First-principles data

Tersoff (force field) gives zinc blende Si0.5Ge0.5 a polycrystalline shear modulus in the Voigt-Reuss-Hill approximation of 56.96 GPa, a modulus of elasticity (Hill average) of 140.1 GPa, a total-energy difference E − E_P3m1 of -1.39 meV/atom, a Poisson's ratio from the Hill-averaged bulk and shear moduli of 0.230, a hardness (Vickers, empirical estimate) of 8.601 GPa and a longitudinal sound speed in the polycrystalline material of 6.424 km/s. EAM (force field) predicts that Co3Cu3Al2 (space group Fmmm) has a polycrystalline shear modulus in the Voigt-Reuss-Hill approximation of 30.86 GPa and a modulus of elasticity (Hill average) of 82.55 GPa. PET-OMat-S (machine-learned potential) gives ErNbC2 (space group R-3m) a polycrystalline shear modulus in the Voigt-Reuss-Hill approximation of 145.1 GPa, a modulus of elasticity (Hill average) of 351.4 GPa, an elastic modulus C11 of 388.8 GPa, an elastic modulus C12 of 100.0 GPa, an elastic modulus C13 of 119.7 GPa and an elastic modulus C33 of 364.4 GPa. PET-MAD-S 1.6 (machine-learned potential) gives Al4P2AsSb (space group Cm) (cell parameters taken from Ga4P2AsSb) a polycrystalline shear modulus in the Voigt-Reuss-Hill approximation of 38.23 GPa, a modulus of elasticity (Hill average) of 97.09 GPa, a Poisson's ratio from the Hill-averaged bulk and shear moduli of 0.270, a longitudinal sound speed in the polycrystalline material of 6.040 km/s, a transverse elastic wave velocity in the polycrystal of 3.392 km/s and a θD^el of 395.7 K. PET-OMat-S (machine-learned potential) predicts that RuFe (space group Pm-3m) has a polycrystalline shear modulus in the Voigt-Reuss-Hill approximation of 92.53 GPa, a modulus of elasticity (Hill average) of 238.0 GPa, an elastic modulus C11 of 248.2 GPa, an elastic modulus C12 of 153.9 GPa, an elastic modulus C44 of 145.0 GPa and a Poisson's ratio from the Hill-averaged bulk and shear moduli of 0.286. MACE-MPA-0 (machine-learned potential) gives Th2SbO2I (space group P4mm) (cell parameters taken from Th2AsO2I) a polycrystalline shear modulus in the Voigt-Reuss-Hill approximation of 62.67 GPa, a modulus of elasticity (Hill average) of 160.0 GPa, an elastic modulus C11 of 170.0 GPa, an elastic modulus C12 of 92.28 GPa, an elastic modulus C13 of 92.49 GPa and an elastic modulus C33 of 180.7 GPa. As measured, HgS (F-43m) has a C11 of 81.3 GPa (β, 300 K), a C12 of 62.2 GPa (β, 300 K) and a C44 of 26.4 GPa (β, 300 K). Stillinger-Weber (force field) gives beta-HgS (space group F-43m) a polycrystalline shear modulus in the Voigt-Reuss-Hill approximation of 24.21 GPa, a modulus of elasticity (Hill average) of 64.98 GPa, an elastic modulus C11 of 92.76 GPa, an elastic modulus C12 of 56.49 GPa, an elastic modulus C44 of 29.37 GPa and a Poisson's ratio from the Hill-averaged bulk and shear moduli of 0.342. PET-OMat-S (machine-learned potential) gives MgCo3O4 (space group P3m1) a polycrystalline shear modulus in the Voigt-Reuss-Hill approximation of 26.32 GPa, a modulus of elasticity (Hill average) of 73.90 GPa, an elastic modulus C11 of 175.1 GPa, an elastic modulus C12 of 129.3 GPa, an elastic modulus C13 of 97.59 GPa and an elastic modulus C33 of 162.4 GPa.